DFT results

Crystal & Space group & Functional & Result \\
\hline
triclinic Ti3O5 (trititanium pentaoxide) & P1 & r2SCAN+U & shortest Ti–O bond length 1.83 Å \\
tetragonal VRh4Zn2Sn & P4/mmm & r²SCAN & shortest Rh–Zn bond length 2.62 Å; shortest V–Rh bond length 2.62 Å; shortest Rh–Sn bond length 2.67 Å \\
orthorhombic Ir6CuGa5 & Cmmm & r²SCAN & shortest Ir–Ga bond length 2.57 Å; shortest Ir–Cu bond length 2.62 Å \\
tetragonal Zr4NbRh3 & P4/mmm & r²SCAN & shortest Zr–Rh bond length 2.80 Å; shortest Zr–Nb bond length 2.93 Å \\
trigonal NaTb(SO4)2·H2O & P3121 & r²SCAN & shortest H–O bond length 0.96 Å; shortest S–O bond length 1.47 Å; shortest Na–O bond length 2.37 Å; shortest Tb–O bond length 2.37 Å \\
rhombohedral RbKV2Br8 & R-3 & r2SCAN+U+rVV10 & shortest V–Br bond length 2.37 Å; shortest K–Br bond length 3.28 Å; shortest Rb–Br bond length 3.67 Å \\
rhombohedral Fe12Ge3As2 & R32 & r²SCAN & shortest Fe–Ge bond length 2.41 Å; shortest Fe–As bond length 2.44 Å; shortest Fe–Fe bond length 2.49 Å \\
tetragonal Y3Cu & P4/mmm & r²SCAN & shortest Y–Cu bond length 3.00 Å; shortest Y–Y bond length 3.39 Å \\
Mg3Pd2As2 & Pbcm & r²SCAN & shortest Pd–As bond length 2.50 Å; shortest Mg–As bond length 2.72 Å \\
Ba3P4 & Fdd2 & r2SCAN+rVV10 & shortest P–P bond length 2.23 Å; shortest Ba–P bond length 3.15 Å \\
cubic Sr4Fe3MoO12 & Im-3m & r2SCAN+U & shortest Mo–O bond length 1.89 Å; shortest Fe–O bond length 1.96 Å; shortest Sr–O bond length 2.77 Å \\
LaCe2Ge & P21/m & r²SCAN & shortest Ce–Ce bond length 2.79 Å; shortest Ce–Ge bond length 3.09 Å; shortest La–Ge bond length 3.19 Å \\
rhombohedral Bi8S9 & R-3m & r2SCAN+rVV10 & shortest Bi–S bond length 2.73 Å; shortest Bi–Bi bond length 3.00 Å \\
cubic Ba4In6Bi7 & Im-3m & r2SCAN+rVV10 & shortest In–Bi bond length 3.20 Å; shortest Ba–Bi bond length 3.69 Å \\
hexagonal LaO (lanthanum monoxide) & P63/m & r2SCAN+rVV10 & shortest La–O bond length 2.36 Å \\
monoclinic RbK3Pt2As2 & Pm & r2SCAN+rVV10 & shortest Pt–As bond length 2.42 Å; shortest K–As bond length 3.31 Å; shortest Rb–As bond length 3.38 Å \\